formula, space group, method, result
Y6BiAs2S3, "C2/m, #12", r2SCAN meta-GGA, normalized first moment of the occupied As 4s projected density of states about EF -11.38 eV; number of electrons in occupied 4p states per As atom 4.0; normalized first moment of the occupied As 4p projected density of states about EF -3.29 eV; number of electrons in occupied 3p states per S atom 4.7; normalized first moment of the occupied S 3p projected density of states about EF -5.30 eV
La2CuTe4, P21/m, r²SCAN+rVV10, normalized first moment of the occupied Te 5s projected density of states about EF -11.57 eV; number of electrons in occupied 5p states per Te atom 4.5; normalized first moment of the occupied Te 5p projected density of states about EF -3.20 eV
La6AsSe2S3, "C2/m, #12", r²SCAN+rVV10, normalized first moment of the occupied As 4p projected density of states about EF -2.64 eV; number of electrons in occupied 4p states per Se atom 4.5; normalized first moment of the occupied Se 4p projected density of states about EF -4.29 eV; number of electrons in occupied 3p states per S atom 4.5; normalized first moment of the occupied S 3p projected density of states about EF -4.69 eV
Y4BiSb2As, "P2/m, #10", r²SCAN+rVV10, normalized first moment of the occupied As 4p projected density of states about EF -2.50 eV
LaPdAs2, "Cmcm, #63", r2SCAN meta-GGA, normalized first moment of the occupied As 4s projected density of states about EF -11.27 eV; number of electrons in occupied 4p states per As atom 3.5; normalized first moment of the occupied As 4p projected density of states about EF -3.66 eV
BaSr2In2Sb4, "C2/m, #12", r²SCAN+rVV10, normalized first moment of the occupied Sb 5s projected density of states about EF -9.13 eV; number of electrons in occupied 5p states per Sb atom 4.2; normalized first moment of the occupied Sb 5p projected density of states about EF -2.33 eV
MnInCrSe3, Cmcm, r2SCAN meta-GGA, normalized first moment of the occupied Cr 3d projected density of states about EF -2.26 eV; number of electrons in occupied 4p states per Se atom 4.7; normalized first moment of the occupied Se 4p projected density of states about EF -3.24 eV
NpTe2, "P4/nmm, #129", r²SCAN+rVV10, normalized first moment of the occupied Te 5p projected density of states about EF -3.31 eV
Ga2GeBi, I-42d, r²SCAN+rVV10, normalized first moment of the occupied Ge 4p projected density of states about EF -2.60 eV; number of electrons in occupied 6s states per Bi atom 1.6; normalized first moment of the occupied Bi 6s projected density of states about EF -10.64 eV; number of electrons in occupied 6p states per Bi atom 3.1; normalized first moment of the occupied Bi 6p projected density of states about EF -2.23 eV
Y2GeTe, "R3m, #160", r²SCAN+rVV10, normalized first moment of the occupied Te 5s projected density of states about EF -11.54 eV; number of electrons in occupied 5p states per Te atom 4.6; normalized first moment of the occupied Te 5p projected density of states about EF -3.17 eV
Y4SnGeC, "Cmcm, #63", r2SCAN meta-GGA, normalized first moment of the occupied Ge 4s projected density of states about EF -8.15 eV; number of electrons in occupied 4p states per Ge atom 3.4; normalized first moment of the occupied Ge 4p projected density of states about EF -1.88 eV; number of electrons in occupied 2p states per C atom 3.3; normalized first moment of the occupied C 2p projected density of states about EF -2.42 eV
La6Bi5Te, C2/m, r²SCAN+rVV10, normalized first moment of the occupied Bi 6p projected density of states about EF -2.18 eV; number of electrons in occupied 5s states per Te atom 1.6; normalized first moment of the occupied Te 5s projected density of states about EF -11.94 eV; number of electrons in occupied 5p states per Te atom 4.5; normalized first moment of the occupied Te 5p projected density of states about EF -3.71 eV